Simulation summary

At the LDA on r2SCAN+rVV10 geometries level, a T-phase (P42/nmc) Hf<sub>0.5</sub>Zr<sub>0.5</sub>O<sub>2</sub> (101) film with 5 layers of metal ions and vacuum on both sides (Miller indices referred to a 3.6 × 3.6 × 5.2 Å cell, alternating Hf and Zr planes, 4 H<sub>2</sub>O adsorbed per 45 Å² cell on each surface) (remark: not checked against measurements; it may have no barrier to the lower form; sensitive to the arrangement of H; only metastable) shows an absolute vacuum-level difference between the two surfaces of 0.02 eV.